DFT results

GaZn3Cu in No. 63, (010) surface plane, film thickness 17.2 Å / DFT-HSE06 / calculated band gap 0.0 eV
MgFr2Se2 in No. 72 / LC-ωPBE / calculated band gap 7.3 eV
Ga3AlPSb3 in P3m1 / HISS+SOC / calculated band gap 0.5 eV
TeSe2 in No. 12, 2D form, layer count 1 / r²SCAN+D3(BJ) / calculated band gap 1.7 eV
NbVB in I4/mmm, (001) surface, 6.5 Å film / WC / calculated band gap 0.0 eV
TiCaF6, (001)-oriented film, roughly 8 angstroms thick / DFT-r2SCAN / calculated band gap 5.4 eV
VK2Br6, (111)-oriented film, approximately 12 Å thick, indexed in the ordered unit cell, with Cs on the outermost K sites / DFT-PBEsol / calculated band gap 0.0 eV
AlIrFeNb in No. 216, (110) surface plane, film thickness 8.6 Å / DFT-r2SCAN / calculated band gap 0.0 eV
SrCaO4 in C2/m, (010) surface, 7.1 Å film / DFT-r2SCAN / calculated band gap 2.5 eV
TiPo in No. 194, (10-10) surface plane, film thickness 6.5 Å / DFT-PBEsol / calculated band gap 0.0 eV
Al5N2AsSb2 in No. 44 / DFT-HSE06 / calculated band gap 0.0 eV
WHfN in No. 156, (11-20) surface plane, film thickness 4.7 Å / DFT-HSE06 / calculated band gap 0.0 eV
CuSbSe in No. 62, (010) surface plane, film thickness 6.1 Å / DFT-HSE06 / calculated band gap 1.2 eV
Sn4AuNi2 in No. 166 / DFT-PBEsol / calculated band gap 0.0 eV
ordered Mg0.8Zn0.2Se in No. 119, (100) surface plane, film thickness 8.3 Å / DFT-HSE06 / calculated band gap 3.5 eV
In2Co in No. 140, (101) surface plane, film thickness 10.5 Å / DFT-HSE06 / calculated band gap 0.0 eV
Bi2MnMgS4Br2 in No. 12, (110) surface plane, film thickness 11.1 Å / DFT-HSE06 (remark: not the ground state) / calculated band gap 2.4 eV
Ga5AlN5P in No. 1 / B1WC / calculated band gap 2.4 eV
Y2Ni2Cu3 in C2/m / DFT-HSE06 / calculated band gap 0.0 eV
beta-AlAgO2, (100) surface plane, film thickness 13.4 Å / DFT-r2SCAN / calculated band gap 0.9 eV [measured: bulk AlAgO2 (orthorhombic β, Pna21): band gap 2.95 eV]
NiY2F8 in No. 12, (110) surface plane, film thickness 11.0 Å / r²SCAN+rVV10 / calculated band gap 3.3 eV
VIn3O4 in No. 44 / r²SCAN0 / calculated band gap 2.4 eV
CrCoP2 in No. 11, (001) surface plane, film thickness 17.3 Å / DFT-PBEsol / calculated band gap 0.0 eV
Al5CuFeLa in No. 5 / DFT-HSE06 / calculated band gap 0.0 eV